formula & case & theory & remark & decadic logarithm of the forward rate coefficient in s⁻¹ at 200 °C & decadic logarithm of the forward rate coefficient in s⁻¹ at 300 °C & decadic logarithm of the forward rate coefficient in s⁻¹ at 400 °C & log10(sr) at 300 °C, with sr the reactive sticking coefficient without blocking by the layer \\
\hline
surface reaction MoO2Br2_ads → MoO2Br_ads + Br_ads on Mo(321) with 7.2 × 10¹⁴ cm⁻² of preadsorbed CH3 & 1.11 nm² cell & harmonic transition-state theory on rev-vdW-DF2 & this method missed its lab check on clean surfaces' barriers; the layer rearranges into a higher form than its reference, and a lower one may exist; the search may have missed a lower arrangement of the layer; may be too fast, as any rise to the separated fragments isn't counted; further bonds break past the saddle & 5.4 & 6.8 & 7.7 & 0.0 \\